DFT results

Crystal; Space group; System; Theory; ΔE_f [eV]
antiperovskite MgNi3C; -; neutral magnesium-site vacancy (VMg), Mg-rich; r2SCAN; 2.01
HoZrSb; I4/mmm; neutral antimony-site vacancy (VSb), Sb-rich; r²SCAN+rVV10; 4.75
C40 niobium digermanide; -; neutral niobium-site vacancy (VNb), Nb-rich; r2SCAN; 2.81
LiNbO3-type zinc metatitanate; R3c; neutral zinc-site vacancy (VZn), Zn-rich; r2SCAN; 5.88
Ag3BiSe4; C2/m; neutral selenium-site vacancy (VSe), site 4h at 0 0.24 0.5, Se-rich; r2SCAN; 0.86
9R-barium ruthenate; R-3m; neutral barium-site vacancy (VBa), site 6c at 0 0 0.22, Ba-rich; r2SCAN; 6.42
ZnTa2(P2O7)3; P2_1/c; neutral tantalum-site vacancy (VTa), Ta-rich; r2SCAN; 17.76
DyRh2Si2; I4/mmm; neutral Dy vacancy, Dy-rich; r2SCAN; 4.38
Ca2Pd2Ga; C2/c; neutral gallium-site vacancy (VGa), Ga-rich; r2SCAN; 2.39
ReB2-type RuB2; P63/mmc; neutral Ru vacancy, Ru-rich; r2SCAN; 3.62
Cu2MgO4; I4_1/a; neutral copper-site vacancy (VCu), Cu-rich; r2SCAN; 4.13
PbSn3Te4; Cmmm; neutral Te vacancy, site 4i at 0 0.25 0, Te-rich; r²SCAN+rVV10; 2.10
orthorhombic lanthanum cuprate; -; neutral copper-site vacancy (VCu), Cu-rich; r2SCAN; 1.38
M'-lutetium tantalate; -; neutral tantalum-site vacancy (VTa), Ta-rich; r2SCAN; 14.80
NaCl-type tin arsenide; -; neutral arsenic-site vacancy (VAs), As-rich; r2SCAN; 0.98
BiMg2O2(PO4); Cmcm; neutral magnesium-site vacancy (VMg), Mg-rich; r2SCAN; 9.60